With HSE12s, we obtain for Li2MgZnAs2 (space group P-4m2) a calculated band-gap energy of 1.80 eV. With vdW-DF-cx, we obtain for ZnCu2SiS2Te2 (space group #5) (biaxially strained by +0.75% in the (001) plane) a calculated band-gap energy of 0.77 eV. Calculations on AlAu3 (space group #123) with r2SCAN+SOC yield a calculated band-gap energy of 0.00 eV. Calculations on Al2Ag2La (space group #139) (uniaxial strain ∥ [110]: +3%) with r2SCAN+D3(BJ)+SOC yield a calculated band-gap energy of 0.00 eV. With TASK, we obtain for SnGeSi6 (space group P-42m) (-1.2% biaxial strain in the (001) plane) a calculated band-gap energy of 0.38 eV. Calculations on BaPb2S3 (space group Immm) with r2SCANh yield a calculated band-gap energy of 2.35 eV. With HSE06+D3(BJ), we obtain for PtSnS3Te (space group #8) a calculated band-gap energy of 0.55 eV. With HSE12s, we obtain for CaFeCoP2 (space group I-4m2) a calculated band-gap energy of 0.00 eV.